Simulation summary

[ωB97M-V/C-PCM//B3LYP-D4] aqueous cleavage of the Ge-Ge bond of GeH3-GeH3 (a cluster model of germanium) by F⁻ with NH4⁺, adduct-free direct pathway, 1 M etchant as a preformed complex, 3 added explicit waters (remark: this method missed its lab check; ωB97M-V's barriers for Ge and SiGe are far above those from measured etch rates): Gibbs free energy barrier at 25 °C (largest rise from the reactants or any preceding minimum) = 144.2 kJ mol⁻¹, decadic logarithm of the Eyring–Polanyi rate per bond in s⁻¹ at 25 °C with the pre-formed etchant complex at 1 mol dm⁻³ = -12.5
[ωB97M-V/C-PCM//B3LYP-D4] wet-etch step in which aqueous HF2⁻ breaks the Mo-O bond of the MoO3 cluster model MoO2(OH)-OMoO2OH, 1 further explicit water, 1 mol/L etchant, metal-first pathway (the new group binds the metal first) (remark: this method missed its lab check; the metal has fewer neighbors than in many solids, so may react far more easily than its film; the metal may hold too few waters; with so few waters the barrier may be far off; ωB97M-V's barriers on metals are below measured ones; forms with a further bridge, which can be much lower, were left out): Gibbs free energy barrier at 25 °C (largest rise from the reactants or any preceding minimum) = 31.7 kJ mol⁻¹, log10 of the Eyring rate constant per bond (s⁻¹) at 25 °C and 1 M etchant = 7.2
[ωB97M-V/C-PCM//B3LYP-D4] aqueous oxidation of the Si-Si bond of SiH(OSiH3)2-SiH3 (a cluster model of silicon's native oxide) by ClO⁻, microsolvated by 3 additional H2O, c(etchant) = 1 mol/L, oxidation in multiple steps (remark: this method missed its lab check; only the oxidant's O transfer was searched, and its Cl transfer may be much faster): Gibbs free energy barrier at 25 °C (largest rise from the reactants or any preceding minimum) = 33.0 kJ mol⁻¹, log10 of the Eyring rate constant per bond (s⁻¹) at 25 °C and 1 M etchant = 7.0
[PBE0-D3(BJ)/SMD//B3LYP-D4] the aqueous cleavage of the Si-Si bond of SiH(SiH3)2-SiH3 (a cluster model of silicon) by HF2⁻, 2 further explicit waters, etchant at 1 mol/L, an alternative to the lowest path found, associative path (remark: this method missed its lab check): Gibbs free energy barrier at 25 °C (largest rise from the reactants or any preceding minimum) = 117.9 kJ mol⁻¹
[PBE0-D3(BJ)/SMD//B3LYP-D4] breaking of the Si-Ge bond in a cluster model of SiGe, SiH2(OH)-Ge(SiH3)3, on reaction with F⁻ in the aqueous phase, explicit solvation by 3 further H2O, 1 mol dm⁻³ etchant, by an associative mechanism (remark: this method missed its lab check; ωB97M-V's barriers for Ge and SiGe are far above those from measured etch rates): Gibbs free energy barrier at 25 °C (largest rise from the reactants or any preceding minimum) = 39.2 kJ mol⁻¹, log10 of the Eyring rate constant per bond (s⁻¹) at 25 °C and 1 M etchant = 5.9
[LC-ωPBE-D3(BJ)/SMD//B3LYP-D4] breaking of the Mo-O bond in a cluster model of MoO3, MoO2(OH)-OMoO2OH, on reaction with F⁻ in the aqueous phase, extra explicit waters: 6, etchant: 1 M, path: new group binds to the metal first (remark: this method missed its lab check; rough, as its top isn't a saddle; the metal has fewer neighbors than in many solids, so may react far more easily than its film; the metal may hold too few waters; ωB97M-V's barriers on metals are below measured ones; forms with a further bridge, which can be much lower, were left out): Gibbs free energy barrier at 25 °C (largest rise from the reactants or any preceding minimum) = 37.5 kJ mol⁻¹, log10 of the Eyring rate constant per bond (s⁻¹) at 25 °C and 1 M etchant = 6.2
[ωB97M-V/C-PCM//B3LYP-D4] Zr–O bond cleavage in Zr(OH)3-OZr(OH)3 (ZrO2 cluster model) by HO2⁻ in aqueous solution with the anion's O–O bond left intact, extra explicit waters: 3, etchant: 1 M, path: new group binds to the metal first (remark: this method missed its lab check; the metal has fewer neighbors than in many solids, so may react far more easily than its film; the metal may hold too few waters; ωB97M-V's barriers on metals are below measured ones; forms with a further bridge, which can be much lower, were left out): Gibbs free energy barrier at 25 °C (largest rise from the reactants or any preceding minimum) = 43.4 kJ mol⁻¹, log10 of the Eyring rate constant per bond (s⁻¹) at 25 °C and 1 M etchant = 5.2
[LC-ωPBE-D3(BJ)/SMD//B3LYP-D4] W-O bond breaking by H2O in the water-solvated WO2(OH)-OWO2OH cluster model of WO3, hydrolysis, 1 extra explicit water, pure water (remark: this method missed its lab check; the metal has fewer neighbors than in many solids, so may react far more easily than its film; the metal may hold too few waters; ωB97M-V's barriers on metals are below measured ones; forms with a further bridge, which can be much lower, were left out): Gibbs free energy barrier at 25 °C (largest rise from the reactants or any preceding minimum) = 36.9 kJ mol⁻¹, per-bond log10 TST rate (rate in s⁻¹) in water alone at T = 25 °C = 6.3
[r2SCAN-D4/SMD//B3LYP-D4] aqueous cleavage of the B-O bond of B(OH)2-OPO(OH)2 (a cluster model of borophosphosilicate glass) by H3PO4, explicit solvation by 3 further H2O, 1 mol dm⁻³ etchant, by an associative mechanism (remark: this method missed its lab check; a lower path may exist): Gibbs free energy barrier at 25 °C (largest rise from the reactants or any preceding minimum) = 21.3 kJ mol⁻¹, log10 of the Eyring rate constant per bond (s⁻¹) at 25 °C and 1 M etchant = 9.1
[LC-ωPBE-D3(BJ)/SMD//B3LYP-D4] silicon–oxygen bond rupture by the combined action of HF and H3PO4 in water for the Si(OSiH3)(CH3)2–OSiH3 cluster representing a low-k organosilicate, microsolvated by 3 additional H2O, c(preassociated etchant) = 1 mol/L, associative path (remark: this method missed its lab check): Gibbs free energy barrier at 25 °C (largest rise from the reactants or any preceding minimum) = 83.6 kJ mol⁻¹, decadic logarithm of the Eyring–Polanyi rate per bond in s⁻¹ at 25 °C with the pre-formed etchant complex at 1 mol dm⁻³ = -1.9
[LC-ωPBE-D3(BJ)/SMD//B3LYP-D4] OH⁻ attack on the Si-O bond of Si(OH)3-OH in water, explicit solvation by 2 further H2O, 1 mol dm⁻³ etchant, by an associative mechanism (remark: this method missed its lab check): Gibbs free energy barrier at 25 °C (largest rise from the reactants or any preceding minimum) = 46.8 kJ mol⁻¹, log10 of the Eyring rate constant per bond (s⁻¹) at 25 °C and 1 M etchant = 4.6
[DLPNO-CCSD(T)/CBS//B3LYP-D4 plus ωB97M-V/SMD solvation] HO2⁻ oxidation of the Si-Si bond in SiH3-SiH3, a cluster model of silicon, in water, microsolvated by 2 additional H2O, c(etchant) = 1 mol/L, oxidation in multiple steps (remark: this method missed its lab check): Gibbs free energy barrier at 25 °C (largest rise from the reactants or any preceding minimum) = 48.9 kJ mol⁻¹, log10 of the Eyring rate constant per bond (s⁻¹) at 25 °C and 1 M etchant = 4.2
[r2SCAN-D4/SMD//B3LYP-D4] the aqueous cleavage of the Nb-N bond of NbO(OH)2-NHNbO(OH)2 (a cluster model of the oxidised surface of a nitride of Nb) by acid hydrolysis with H3O⁺, 3 further explicit waters, etchant at 1 mol/L, hydrolysis (remark: this method missed its lab check; the metal has fewer neighbors than in many solids, so may react far more easily than its film; the metal may hold too few waters; ωB97M-V's barriers on metals are below measured ones; forms with a further bridge, which can be much lower, were left out): Gibbs free energy barrier at 25 °C (largest rise from the reactants or any preceding minimum) = 25.1 kJ mol⁻¹, log10 of the Eyring rate constant per bond (s⁻¹) at 25 °C and 1 M etchant = 8.4
[ωB97M-V/C-PCM//B3LYP-D4] hydrolysis of Si(OH)3–GeH3 (a cluster mimicking SiGe) at the Si–Ge bond promoted by NH3(aq), explicit solvation by 3 further H2O, 1 mol dm⁻³ etchant, by an associative mechanism (remark: this method missed its lab check; ωB97M-V's barriers for Ge and SiGe are far above those from measured etch rates): Gibbs free energy barrier at 25 °C (largest rise from the reactants or any preceding minimum) = 58.5 kJ mol⁻¹, log10 of the Eyring rate constant per bond (s⁻¹) at 25 °C and 1 M etchant = 2.5
[LC-ωPBE-D3(BJ)/SMD//B3LYP-D4] the aqueous cleavage of the Si-O bond of Si(OH)2F-OSi(OH)3 (a cluster model of SiO2) by H3PO4, 4 further explicit waters, etchant at 1 mol/L, associative path (remark: this method missed its lab check): Gibbs free energy barrier at 25 °C (largest rise from the reactants or any preceding minimum) = 58.9 kJ mol⁻¹, log10 of the Eyring rate constant per bond (s⁻¹) at 25 °C and 1 M etchant = 2.5
[PBE0-D3(BJ)/SMD//B3LYP-D4] Si–Ge bond oxidation in SiH(GeH3)(OH)-GeH3 (SiGe model cluster) by aqueous ClO⁻, 1 M etchant, 3 extra explicit solvent waters, competing path to the lowest found, oxidation in multiple steps (remark: this method missed its lab check; only the oxidant's O transfer was searched, and its Cl transfer may be much faster; ωB97M-V's barriers for Ge and SiGe are far above those from measured etch rates): Gibbs free energy barrier at 25 °C (largest rise from the reactants or any preceding minimum) = 39.6 kJ mol⁻¹